First-principles data

formula & space group & system & functional & remark & core-level Mg 2p binding-energy shift (relative to Mg on Si's site at charge -2) [eV] & initial-state part of the Mg 2p shift (relative to Mg on Si's site at charge -2) [eV] & final-state (screening) part of the Mg 2p shift (relative to Mg on Si's site at charge -2) [eV] \\
\hline
alpha-quartz SiO$_2$ & P3$_2$21, No. 154 & Mg replacing Si complexed with Mg replacing Si, charge -2, atom: Mg with 4 O at 1.85 to 2.03 Å, part of the defect & r²SCAN ΔSCF & such values missed their lab check, which had only other elements; the frozen core may make Mg's shifts 10 to 20% too large & 1.31 & 1.38 & -0.07 \\